First-principles data

Compound	Case	Theory	Remark	Result
a shorted capacitor of tetragonal (P4mm) BaTiO3 (001) between VN(001) electrodes	17 cation planes thick, ending in BaO, rock-salt VN strained to fit the film, abrupt single-domain model, planes counted from the interface that the polarization points away from	r2SCAN+rVV10	not checked against measurements	plane-resolved DOS at E = E_F in cation plane no. 7 0.0029 per eV per cation; plane-resolved DOS at E = E_F in cation plane no. 8 0.17 per eV per cation; plane-resolved DOS at E = E_F in cation plane no. 9 0.0018 per eV per cation; plane-resolved DOS at E = E_F in cation plane no. 10 0.11 per eV per cation; plane-resolved DOS at E = E_F in cation plane no. 11 0.0013 per eV per cation; plane-resolved DOS at E = E_F in cation plane no. 12 0.098 per eV per cation
wurtzite AlN(0001) film sandwiched between two Au(111) electrodes under short-circuit boundary conditions	t_FE = 8 cation layers, Au (fcc) strained to the FE, abrupt interfaces, single domain, P pointing toward higher layer numbers	r2SCAN+rVV10	not checked against measurements; the electrode is strained by up to 6.6%	plane-resolved DOS at E = E_F in cation plane no. 7 0.0034 per eV per cation; plane-resolved DOS at E = E_F in cation plane no. 8 0.021 per eV per cation
a shorted capacitor of wurtzite AlN (0001) between Al(110) electrodes	8 cation planes thick, fcc Al strained to fit the film, abrupt single-domain model, planes counted from the interface that the polarization points away from	r2SCAN+rVV10	not checked against measurements	plane-resolved DOS at E = E_F in cation plane no. 7 0.0058 per eV per cation; plane-resolved DOS at E = E_F in cation plane no. 8 0.051 per eV per cation
shorted PbZr0.5Ti0.5O3-based FeCAP (P4mm phase, (001) orientation) with Ag(001) electrodes	17 cation planes thick, ending in (Zr,Ti)O2, ordered alloy, fcc Ag strained to fit the film, abrupt single-domain model, planes counted from the interface that the polarization points away from	r2SCAN+rVV10	not checked against measurements	plane-resolved DOS at E = E_F in cation plane no. 7 5.6e-07 per eV per cation; plane-resolved DOS at E = E_F in cation plane no. 8 4e-08 per eV per cation; plane-resolved DOS at E = E_F in cation plane no. 9 1.7e-07 per eV per cation; plane-resolved DOS at E = E_F in cation plane no. 10 6.3e-08 per eV per cation; plane-resolved DOS at E = E_F in cation plane no. 11 2.8e-06 per eV per cation; plane-resolved DOS at E = E_F in cation plane no. 12 1.8e-06 per eV per cation